Simulation summary

Pbcn FeAl3Si2(001) on P63mc InN(11-20)
functional: r²SCAN+rVV10
remark: this method failed a lab check: work of separation
work of interfacial separation: 3.07 J/m^2

NiSi2(110)/Si(110) interface with Al substituted for Si, areal density 1.59 × 10¹⁴ cm⁻²
functional: r2SCAN
remark: the reference site may not be converged; an idealized interface; this method failed its lab check
ΔE_seg (bulk Si → interface): -1.87 eV
impurity segregation energy (interface minus bulk NiSi2): 0.05 eV
partitioning energy (bulk NiSi2 minus bulk Si): -1.92 eV

monoclinic ZrO2(11-1) covered by orthorhombic PtGe2(010)
functional: r²SCAN+rVV10
shortest nearest-neighbor distance across the interface: 1.85 Å
interfacial dipole energy: 0.63 eV

PdGe/Si(111)
functional: r²SCAN with HSE06 band edges
n-type Schottky barrier: 0.62 eV
p-type Schottky barrier: 0.50 eV

P6/mmm SrAg5(0001) on I-42m Ag2ZnSnS4(103)
functional: r²SCAN+rVV10 with HSE06 band edges
remark: this method failed a lab check: a barrier's change between two metals on one substrate
n-type Schottky barrier: 0.24 eV
p-type Schottky barrier: 1.09 eV

P42/nmc HfO2(101) on R-3m RbNdS2(0001)
functional: r²SCAN+rVV10
work of interfacial separation: 0.19 J/m^2
shortest nearest-neighbor distance across the interface: 3.09 Å
interfacial dipole energy: 0.38 eV

film of Sb(0001) on ZrO2(100) (polar orthorhombic hafnia type)
functional: r²SCAN+rVV10
interface spacing: 2.44 Å

HfPd3/Si(001)
functional: r2SCAN
specific interface energy γi: 0.72 J/m^2

film of CuPd(110) on rock salt-structured SrO(001)
functional: r²SCAN+rVV10
interface spacing: 2.46 Å

monoclinic ZrS3(001) covered by tetragonal GeO2(100)
functional: r²SCAN+rVV10
work of interfacial separation: 0.25 J/m^2
shortest nearest-neighbor distance across the interface: 3.06 Å
interfacial dipole energy: 0.11 eV

WB2/CdTe(110)
functional: r²SCAN with HSE06 band edges
remark: this method failed its lab check
n-type Schottky barrier: 0.22 eV
p-type Schottky barrier: 1.02 eV

Cu(001) on BaF2(111) (fluorite structure)
functional: r²SCAN+rVV10
interface spacing: 2.25 Å

monoclinic ZnSiO3(110) covered by tetragonal TiAl3(112)
functional: r²SCAN+rVV10
remark: this method failed a lab check: work of separation
work of interfacial separation: 1.42 J/m^2

hexagonal YB2(11-20)/monoclinic Cu2SiSe3(010)
functional: r²SCAN+rVV10 with HSE06 band edges
remark: this method failed a lab check: a barrier's change between two metals on one substrate
n-type Schottky barrier: 0.33 eV
p-type Schottky barrier: 1.09 eV

C2/c Y2SiO5(20-1) on Im-3m Ta(110)
functional: r²SCAN+rVV10
remark: an idealized interface; this method failed its lab check
static (relaxed-ion) inverse interfacial capacitance: 0.0 m²/F
added EOT (electronic + ionic response): 0.0 Å

orthorhombic Bi2TeO6(010) covered by cubic BaO(100)
functional: r²SCAN+rVV10
work of interfacial separation: 1.43 J/m^2
shortest nearest-neighbor distance across the interface: 2.17 Å
interfacial dipole energy: -3.43 eV

film of Sb on amorphous Al2O3
functional: r2SCAN
remark: a learned potential made the glass; this method failed a lab check: effective work function on HfO₂
effective workfunction Φ_eff: 4.403 eV

WTeSe on WSi2N4
functional: r²SCAN+rVV10 with HSE06 band edges
ΔEc (WTeSe relative to WSi2N4): -0.965 eV

orthorhombic Ca2SnO4(101) covered by hexagonal MnAs(10-10)
functional: r²SCAN+rVV10
remark: this method failed a lab check: work of separation
work of interfacial separation: 0.82 J/m^2

face-centered cubic Pt(111) covered by B2 NdZn(110)
functional: r²SCAN+rVV10
work of interfacial separation: 4.30 J/m^2
shortest nearest-neighbor distance across the interface: 2.47 Å
work function of NdZn minus that of Pt: -2.35 eV

orthorhombic PtSi(011)/tetragonal Sr3SiO5(100)
functional: r²SCAN+rVV10 with HSE06 band edges
remark: this method failed a lab check: a barrier's change between two metals on one substrate
n-type Schottky barrier: 2.25 eV
p-type Schottky barrier: 3.37 eV

film of Ti3Ag on amorphous HfO2
functional: r²SCAN with HSE06 band edges
remark: a learned potential made the glass; doubtful
p-type Schottky barrier: 4.284 eV

film of Pd(111) on FeB-structured TiSi(001)
functional: r²SCAN+rVV10
remark: this method failed its lab check
work of separation (WoS): 4.31 J/m^2
effective work of adhesion min(W_sep, 2γ_metal): 3.78 J/m^2
contact angle θ: 0 degrees

film of largely disordered BaRu on amorphous HfO2
functional: r2SCAN
remark: a learned potential made the glass; this method failed its lab check
effective workfunction Φ_eff: 3.299 eV

film of crystalline Mo3TiN4 on amorphous ZrO2, with 4.5 O/nm² at the interface
functional: r²SCAN with HSE06 band edges
remark: a learned potential made the glass; doubtful
p-type Schottky barrier: 3.033 eV

body-centered cubic V(100)/orthorhombic Ag2GeS3(110)
functional: r²SCAN+rVV10 with HSE06 band edges
remark: this method failed a lab check: a barrier's change between two metals on one substrate
n-type Schottky barrier: 0.17 eV
p-type Schottky barrier: 1.46 eV

orthorhombic BaZnOS(010) covered by cubic NdSe(100)
functional: r²SCAN+rVV10
shortest nearest-neighbor distance across the interface: 2.95 Å
interfacial dipole energy: -0.59 eV

VNi2Ga/ZnSe(001)
functional: r²SCAN with HSE06 band edges
remark: this method failed its lab check
n-type Schottky barrier: 0.64 eV
p-type Schottky barrier: 1.65 eV

AlGaAs (Al content 12.5%)/GeSn (Sn content 6.25%) heterojunction grown on Al0.125Ga0.875As(110)
functional: HSE06 + SOC
remark: this method failed a lab check: barrier for electrons
ΔEc (Ge0.9375Sn0.0625 relative to Al0.125Ga0.875As): -0.132 eV

Ni(001) on C(111) (diamond structure)
functional: r²SCAN+rVV10 with HSE06 band edges
n-type Schottky barrier: 3.95 eV
lab value: Ni on C (diamond): Schottky barrier for electrons = 4.3 eV (film, (111) face, P-doped, oxygen-terminated surface, approximate, same for other metals)

orthorhombic SrBi2Ta2O9(100) on hexagonal CuAlO2(10-10)
functional: r²SCAN+rVV10 with HSE06 band edges
ΔEv (SrBi2Ta2O9 relative to CuAlO2): -1.88 eV
ΔEc (SrBi2Ta2O9 relative to CuAlO2): -1.64 eV

skutterudite IrAs3(100) on rhombohedral Ca2PI(10-14)
functional: r²SCAN+rVV10 with HSE06 band edges
ΔEv (IrAs3 relative to Ca2PI): 1.20 eV
ΔEc (IrAs3 relative to Ca2PI): -0.39 eV